Computed values

Formula, Symmetry, System, Method, Remark, Result
monoclinic ordered PtSe1.8Te0.2, "Cm, no. 8", "nanosheet, layer number N = 1", BEEF-vdW, doubtful: it includes the strain energy of another functional's geometry, formation energy -0.3 eV atom⁻¹
rhombohedral Cu3Ag5, "R-3m, no. 166", -, BEEF-vdW, -, V/N 16 Å³/atom
orthorhombic AuRb4Br3, "Cmmm, no. 65", "neutral vacant Br site (site 1 of 2), 32-site supercell, all Δμ = 0 relative to the elemental phases", DFT (LDA), doubtful: it includes the strain energy of another functional's geometry, formation energy E_f 4.6 eV
monoclinic CuPtLa3(010) surface, "C2/m, no. 12", film 6.1 angstroms in thickness, DFT (r2SCAN), -, average nearest-neighbor distance 2.792 Å; slab thickness between the outermost nuclei 4.256 Å; shortest nearest-neighbor distance 2.462 Å
tetragonal ordered NbW0.8Mo0.2, "P4/mmm, no. 123", -, PBEsol+DMFT, -, maximum PM-phase persistent d-shell moment 0.065 μ_B; largest unscreened (instantaneous) d-shell local moment 1.750 μ_B; quasiparticle mass enhancement 1.047
orthorhombic Ru5Cu3V, "Imm2, no. 44", -, MACE-MPA-0 (machine-learned potential), -, Debye temperature from elastic wave velocities 383.6 K
monoclinic Ni5Pd3Ge4, "Pm, no. 6", "neutral vacant Ni site (next to 5 Ge, 4 Ni and 4 Pd), periodic cell with 24 atoms", DFT (r2SCAN), -, average displacement of first-nearest-neighbor atoms away from the defect site -0.031 Å; largest displacement magnitude among host-lattice atoms 0.160 Å
monoclinic Ru3NiW, "Cm, no. 8", -, PET-OMat-S (machine-learned potential), -, formation energy 0.0 eV atom⁻¹
Ta2Zr3C5, -, "film, in (100) orientation,, ~14 Å thick ({211} of the parent cubic lattice), outermost Ta replaced by Cr", hybrid DFT (HSE06), -, density of electronic states g(E) within roughly 0.2 eV on either side of the Fermi level 0.202 states/eV per atom; electron spin polarization in an energy window around EF 22.60 %; largest on-site spin moment 2.328 μ_B
tetragonal Si11C, "P-4m2, no. 115", "neutral vacant Si site (site 5 of 6), periodic cell with 48 atoms", DFT (r2SCAN), -, average displacement of first-nearest-neighbor atoms away from the defect site -0.075 Å; largest displacement magnitude among host-lattice atoms 0.080 Å
RuB, P-6m2, "(11-20) surface, 8.5 Å film", optPBE-vdW, -, surface energy σ 3.1 J/m^2
tetragonal Ir2MnHf3(110) surface, "P4/mmm, no. 123", film 6.9 angstroms in thickness, DFT-PBEsol, -, surface energy σ 2.1 J/m^2
FeRhS4, P21/c, "neutral S vacancy (next to 2 Fe, 1 Rh and 1 S), 24-atom cell", r²SCAN+SOC, -, density of electronic states g(E) within roughly 0.4 eV on either side of the Fermi level 0.420 states/eV per atom
tetragonal Ni2Nb, "I4/mmm, no. 139", "neutral vacant Nb site, periodic cell with 27 atoms", mBEEF, -, density of electronic states g(E) within roughly 0.4 eV on either side of the Fermi level 0.814 states/eV per atom
tetragonal silver(II) sulfate (AgSO4), "I-4, no. 82", -, DFT (LDA), doubtful: it includes the strain energy of another functional's geometry, formation energy -1.2 eV atom⁻¹
tetragonal PdKCsH4, "I-4m2, no. 119", -, hybrid DFT (HSE06), -, unit-cell parameter a 6.204 Å; lattice parameter c 8.204 Å
monoclinic AlAg2(010) surface, "Cm, no. 8", film 8.7 angstroms in thickness, DFT-PBEsol, -, calculated band gap 0.0 eV
Pd12TeSeS2, Imm2, -, DFT (r2SCAN), doubtful: it relaxed to a cell whose proportions differ from the given one's by over 8%, isotropic aggregate VP 3.635 km/s; vt (polycrystal) 1.151 km/s; Debye temperature from elastic wave velocities 152.7 K
triclinic MoTa5Hf2C6, "P1, no. 1", "neutral antisite Mo on the Hf sublattice (site 2 of 2), periodic cell with 28 atoms", hybrid DFT (HSE06), -, density of electronic states g(E) within roughly 0.4 eV on either side of the Fermi level 0.264 states/eV per atom
hexagonal SnAuBa, "P63/mmc, no. 194", -, r²SCAN+SOC, -, V/N 32 Å³/atom
orthorhombic CuFrO, "Cmcm, no. 63", -, r²SCAN+D4, -, formation energy -1.0 eV atom⁻¹
tetragonal SnAu2BaSb, "I-4m2, no. 119", "neutral antisite Sb on the Sn sublattice, 25-site supercell, all Δμ = 0 relative to the elemental phases", DFT-PBEsol, -, formation energy E_f 0.1 eV
orthorhombic Na2CsF3, "Immm, no. 71", "O substitutional on F (6-fold site), 1 out of 15", DFT-PBEsol, -, unit-cell parameter a 3.872 Å; b lattice parameter 4.564 Å; lattice parameter c 11.78 Å; average distance from the dopant site to its 2 nearest neighbors 2.319 Å; relative change in mean atomic volume 0.383 %
tetragonal Pd3Sc2Mg, "P4/mmm, no. 123", -, MACE-MPA-0 (machine-learned potential), -, V/N 18 Å³/atom